{"formula": "Ti2N2O", "sg": "Cmc2_1", "xc": "GGA-PBE", "remark": "without LO-TO splitting", "maximum zone-center phonon frequency (no LO-TO splitting) [cm^-1]": 848}
{"formula": "TiRhCoAl", "sg": "P4mm", "xc": "GGA-PBEsol", "remark": "without LO-TO splitting", "maximum zone-center phonon frequency (no LO-TO splitting) [cm^-1]": 400}
{"formula": "WCrSi4", "sg": "C2/m", "xc": "SevenNet-l3i5 (machine-learned potential)", "remark": "without LO-TO splitting", "maximum zone-center phonon frequency (no LO-TO splitting) [cm^-1]": 452}
{"formula": "HfMoN2", "sg": "P-6m2", "xc": "MACE-MPA-0 (machine-learned potential)", "remark": "without LO-TO splitting", "maximum zone-center phonon frequency (no LO-TO splitting) [cm^-1]": 437}
{"formula": "PbPd2As2", "sg": "P4/nmm", "xc": "PET-MAD-S 1.6 (machine-learned potential)", "remark": "without LO-TO splitting", "maximum zone-center phonon frequency (no LO-TO splitting) [cm^-1]": 196}
{"formula": "Ni2Al5", "sg": "C2/m", "xc": "PET-OMat-S (machine-learned potential)", "remark": "without LO-TO splitting", "maximum zone-center phonon frequency (no LO-TO splitting) [cm^-1]": 377}
{"formula": "Ca4CTeI2", "sg": "C2/m", "xc": "SevenNet-l3i5 (machine-learned potential)", "remark": "without LO-TO splitting", "maximum zone-center phonon frequency (no LO-TO splitting) [cm^-1]": 476}
{"formula": "ordered Si1.5Ge0.5C", "sg": "I-4m2", "xc": "MACE-MPA-0 (machine-learned potential)", "remark": "without LO-TO splitting", "maximum zone-center phonon frequency (no LO-TO splitting) [cm^-1]": 685}
{"formula": "TiNbMo2", "sg": "Imm2", "xc": "PET-OMAD-S (machine-learned potential)", "remark": "without LO-TO splitting", "maximum zone-center phonon frequency (no LO-TO splitting) [cm^-1]": 271}
{"formula": "Zr2CO", "sg": "R-3m", "xc": "SevenNet-0 (machine-learned potential)", "remark": "without LO-TO splitting", "maximum zone-center phonon frequency (no LO-TO splitting) [cm^-1]": 451}
{"formula": "ZnSiN2", "sg": "R3m", "xc": "PET-OMAD-S (machine-learned potential)", "remark": "without LO-TO splitting", "maximum zone-center phonon frequency (no LO-TO splitting) [cm^-1]": 1009}
{"formula": "CuSn4", "sg": "Ccce", "xc": "PET-OMat-S (machine-learned potential)", "remark": "without LO-TO splitting", "maximum zone-center phonon frequency (no LO-TO splitting) [cm^-1]": 148}
{"formula": "TiTaGe2Si2", "sg": "C2", "xc": "GGA-PBEsol", "remark": "without LO-TO splitting", "maximum zone-center phonon frequency (no LO-TO splitting) [cm^-1]": 376}
{"formula": "TiNiCuZn", "sg": "P4mm", "xc": "PET-OMat-S (machine-learned potential)", "remark": "without LO-TO splitting", "maximum zone-center phonon frequency (no LO-TO splitting) [cm^-1]": 258}
{"formula": "FeCo4", "sg": "C2/m", "xc": "PET-OMat-S (machine-learned potential)", "remark": "without LO-TO splitting", "maximum zone-center phonon frequency (no LO-TO splitting) [cm^-1]": 265}
{"formula": "SnGeSeTe", "sg": "R3m", "xc": "LDA", "remark": "without LO-TO splitting", "maximum zone-center phonon frequency (no LO-TO splitting) [cm^-1]": 173}
{"formula": "In4GaSb5", "sg": "I-4m2", "xc": "MACE-MPA-0 (machine-learned potential)", "remark": "without LO-TO splitting", "maximum zone-center phonon frequency (no LO-TO splitting) [cm^-1]": 186}
{"formula": "CoNiGeSi", "sg": "P21/m", "xc": "SevenNet-0 (machine-learned potential)", "remark": "without LO-TO splitting", "maximum zone-center phonon frequency (no LO-TO splitting) [cm^-1]": 343}
{"formula": "InCu3O2", "sg": "R-3m", "xc": "GGA-PBEsol", "remark": "without LO-TO splitting", "maximum zone-center phonon frequency (no LO-TO splitting) [cm^-1]": 600}
{"formula": "Mg5Zn2O7", "sg": "C2/m", "xc": "GGA-PBEsol", "remark": "without LO-TO splitting", "maximum zone-center phonon frequency (no LO-TO splitting) [cm^-1]": 570}
{"formula": "TiSnS4", "sg": "Imma", "xc": "LDA", "remark": "without LO-TO splitting", "maximum zone-center phonon frequency (no LO-TO splitting) [cm^-1]": 359}
{"formula": "Y2ScAlO6", "sg": "R-3", "xc": "GGA-PBEsol", "remark": "without LO-TO splitting", "maximum zone-center phonon frequency (no LO-TO splitting) [cm^-1]": 715}
{"formula": "MoB4", "sg": "Immm", "xc": "PET-OMat-S (machine-learned potential)", "remark": "without LO-TO splitting", "maximum zone-center phonon frequency (no LO-TO splitting) [cm^-1]": 824}
{"formula": "Zr4CoAu", "sg": "I422", "xc": "EAM (force field)", "remark": "without LO-TO splitting", "maximum zone-center phonon frequency (no LO-TO splitting) [cm^-1]": 227}